Simulation summary

Task: estimate the r2SCAN + harmonic transition-state theory result for a Ga dangling bond (backed by three As) near the interface of HfO2 on GaAs(110) (1.0 Å into the GaAs from interface 1, the upper (110) face of GaAs against HfO2, total charge 0, reaction: Ga• + H2O → Ga-OH + H) (remark: one path at one site in one model; the released atom ends up bonded, not free; may include a change elsewhere in the stack; only H's modes are counted; no tunnelling; not checked against measurements).
Answer: ratio of reverse rate constants for H and D, k_r(H)/k_r(D), at 125 °C 1.6 and ratio of reverse rate constants for H and D, k_r(H)/k_r(D), at 400 °C 1.5

Task: estimate the r2SCAN on r2SCAN+rVV10 geometries result for a Cl atom (in Cl2P; bonded to P, and to Zr of the surface; one of 2 alike) of reacted PCl3 (split into Cl2P (on O and Zr) and Cl (on Zr)) on bare monoclinic ZrO2(-111) (coverage 0.75 per nm²) (remark: other products may be lower).
Answer: Bader atomic charge q(Cl) in the electronic ground state -0.52 e, Bader charge on core-ionised Cl, counting the hole's positive charge 0.09 e, Bader electrons gained by the adsorbate upon core-hole creation (overestimates the charge transfer) 0.23 and initial-state Cl 2p3/2 CLS range over like atoms (max − min) 0.12 eV

Q: What does finite-field PBEsol give for those unreacted C-H bonds that were held in place (7 per cell) around the step SiH4(g) → SiH3* + H* (at two bonded surface atoms (bare Si and bare C)) on otherwise hydrogen-terminated 4H-SiC(112̄0) surface (1.1 nm² per periodic cell) (remark: not checked against measurements; each bond is taken as a local mode)?
A: The total integrated IR intensity of their stretching bands before the step (out-of-plane polarization) is 1 km/mol.

Q: What does r2SCAN with a full core hole give for the O atom (of those within 4 Å) whose 1s level changes most at an O vacancy (charge +2) in amorphous In-Ga-Zn-O (In:Ga:Zn = 1:3:2) (remark: such values missed their lab check; a learned potential made the glass; some sites include a lasting rearrangement of the glass)?
A: The photon energy at which the O K-edge cross-section first reaches 0.25 Mb, averaged over the 5 sites bonded to 1 In and 2 Ga (1 eV broadening, calibrated to the measured ZnO peak) is 532.06 eV, the onset energy E_onset of the O K absorption edge at 0.25 Mb (average of the 6 sites with a first coordination shell of 1 In, 2 Ga and 1 Zn, 1 eV broadening, calibrated against the measured ZnO peak) is 532.36 eV, the onset energy E_onset of the O K absorption edge at 0.25 Mb (average of the 3 sites with a first coordination shell of 1 In, 1 Ga and 1 Zn, 1 eV broadening, calibrated against the measured ZnO peak) is 531.63 eV, the onset energy E_onset of the O K absorption edge at 0.25 Mb (average of the 3 sites with a first coordination shell of 1 In, 1 Ga and 2 Zn, 1 eV broadening, calibrated against the measured ZnO peak) is 532.31 eV, the centroid of the O K-edge X-ray absorption spectrum between 528 and 548 eV, broadened by 1 eV, aligned to the experimental peak of ZnO and averaged over 33 sites is 538.55 eV and the lowest O K-edge XAS centroid among 33 sites (528–548 eV window, 1 eV broadening, aligned to the experimental peak of ZnO) is 538.11 eV.

Task: estimate the GGA-PBEsol result for random substitution of hafnium by ruthenium in hafnium nitride (Fm3̄m) (Hf-site fraction 24%, overall site fraction 12.0/100) (remark: not fully relaxed).
Answer: typical nearest-neighbor distance d(Ru–Ru) 3.25 Å, typical nearest-neighbor distance from Ru to Hf 2.85 Å, typical nearest-neighbor distance from Ru to N 2.07 Å, typical nearest-neighbor distance d(Hf–Hf) 3.07 Å, typical nearest-neighbor distance from Hf to N 2.16 Å and typical nearest-neighbor distance d(N–N) 2.97 Å

Q: What does ωB97M-V//ωB97X-D3(BJ) give for the gas-phase dissociation Ti(SiH3)(NMe2)3⁺ (rearranged) → Ti(SiH3)(NMe2)2 + NMe2⁺ (rearranged) (remark: not checked against measurements)?
A: The 0 K dissociation energy is 3.36 eV.

Task: estimate the r²SCAN result for a lithium-on-gallium substitution adjacent to a fluorine interstitial defect in wurtzite gallium nitride (P6₃mc) (charge -1, atom: F with 1 N at 1.49 Å and 1 Li at 1.75 Å, part of the defect).
Answer: ground-state q_Bader(F) -0.48 e

Q: What does HSE06 give for an O vacancy in amorphous In-Sn-Zn oxide (In:Sn:Zn = 1:1:1) (mean over 5 sites with 1 In + 2 Sn around the O site, Fermi level at the conduction band minimum, against ½O2) (remark: a learned potential made the glass; not checked against measurements)?
A: The ΔE_f (charge +2) is 2.57 eV.